DFT results

TaTiSn2C4 in P3m1, no. 156 was studied in PET-OMat-S (machine-learned potential), where its minimum optical phonon frequency ω_min at the Γ point (imaginary modes negative) equals 41.99 1/cm. SrPb2F6 in Immm, no. 71 was studied in r2SCAN, where its minimum optical phonon frequency ω_min at the Γ point (imaginary modes negative) equals 53.91 1/cm, its direction-averaged optical dielectric constant equals 2.830 and its n_avg (long-wavelength limit, mean over directions) equals 1.682. Within HSE06, LaLuV2O8 in I-4m2, no. 119 (same cell size and shape as LuInV2O8) is found to have a minimum optical phonon frequency ω_min at the Γ point (imaginary modes negative) of -119.0 1/cm. Within r2SCAN+D3(BJ)-ATM, Li5VO5 in C2/m is found to have a minimum optical phonon frequency ω_min at the Γ point (imaginary modes negative) of -415.0 1/cm, a direction-averaged optical dielectric constant of 4.768 and a n_avg (long-wavelength limit, mean over directions) of 2.183.